Computed values

Q: What does r2SCAN give for an interstitial Cl atom (Clᵢ) in Mo (Im-3m) (most stable position, Cl coordination: 4 Mo)?
A: The d_min(Cl-Mo) is 2.17 Å and the distance between the Cl atom and the closest Mo site of the perfect lattice is 1.76 Å.